Calculated properties

## orthorhombic molybdenum diarsenide (MoAs<sub>2</sub>) (No. 36)
OFR2 results
remark: doubtful: it includes the strain energy of another functional's geometry
formation energy: -0.2 eV/atom